Computed values

We ran revPBE on the Ni-Cu compound Ni₃Cu₅ in Cm (remark: doubtful) and found that its density of states within about 0.2 eV of the Fermi energy is 0.758 states/eV per atom.